DFT results

CaCdNb4O12 (C2/m), uniaxially strained by -1.5% along [010], zero transverse strain; DFT-HSE06; calculated bandgap energy: 4.86 eV